Simulation summary

| Formula | Space group | Method | Mass density [g/cm^3] | Average distance from each atom to its closest neighbor [angstrom] | Lattice parameter a [angstrom] | c-axis length [angstrom] | Average distance from the Pb site to its 3 nearest neighbors [angstrom] |
|---|---|---|---|---|---|---|---|
| GePbC | P-3m1, #164 | r2SCAN+rVV10 | 8.016 | 2.086 | 3.819 | 9.572 | 2.353 |